Crystal & Symmetry & Case & Method & Ionization potential (IP) [eV] \\
\hline
lithium sulfide(0 1 0) & Pnma & 9.4 Å film & DFT-PBEsol & 5.04 \\
YSO(1 1 0) & Cmce & 7.7 Å film & HISS+SOC & 5.43 \\
LaAlWO6(11-20) & P312 & 5.1 Å film & DFT-PBEsol & 7.42 \\
ordered ZnS0.4Se0.2Te0.4(1 0 0) & I-4m2 & 8.1 Å film & DFT-PBEsol & 5.15 \\
LaAgOSe(1 0 0) & P4/nmm & 10.2 Å film & DFT-HSE06 & 4.09 \\
Na2LiCoH6 & P-3m1 & (11-20) surface, 7.5 Å film & DFT (LDA) & 4.19 \\
Ag2Cr2SnS6(0 1 0) & C2/m & 10.7 Å film & DFT-PBEsol & 5.18 \\
ordered Mg0.5Cd0.25Zn0.25Te(11-20) & R3m & 4.5 Å film & DFT-HSE06 & 6.19 \\